Simulation summary

crystal; space group; system; theory; density of states within about 0.4 eV of the Fermi energy [states/eV per atom]
Al5W; P6_322, hexagonal; rhenium replacing tungsten (Re_{W}), Re doping level: 12.5%; HSE06; 0.166
Co4Hf3Si4; Immm, orthorhombic; neutral cobalt vacancy (V_{Co}), supercell size: 33 atoms; optPBE-vdW; 0.637
CuAuLi8; I41/a; -; optB86b-vdW; 0.370
C2HfTa3; P-3m1, trigonal; yttrium replacing hafnium (Y_{Hf}), sublattice concentration 1/6; WC; 0.562